{"formula": "BeCd3Se2Te2", "sg": "Cmm2, #35", "xc": "r²SCAN-L", "mixing energy relative to BeCd3Se4 and BeCd3Te4 in the P-43m structure [meV atom⁻¹]": 16.31}